Calculated properties

Compound, Space group, Theory, Result
Ca2MgTe3, Cmcm, DFT-r2SCAN, mean distance from Ca to its 4 nearest neighbours 3.119 Å
Sr3CaSb4N4, Cm, DFT-r2SCAN, mean distance from Ca to its 4 nearest neighbours 2.492 Å; mean distance from Sr to its 4 nearest neighbours 2.620 Å
Ba6SrCa2Zn3, Cmm2, DFT-r2SCAN, mean distance from Ca to its 4 nearest neighbours 3.249 Å
CaMgH2N2, Pnnm, DFT-HSE06, mean distance from Ca to its 4 nearest neighbours 2.331 Å